trigonal YSc$_3$C$_2$S$_2$ [#156] was studied in PET-OMAD-S (machine-learned potential), where its bulk modulus B$_0$ equals 118 GPa. Within MACE-MPA-0 (machine-learned potential), monoclinic Ca$_3$Y$_3$P$_3$TeS$_2$ [#8] is found to have a bulk modulus B$_0$ of 61 GPa.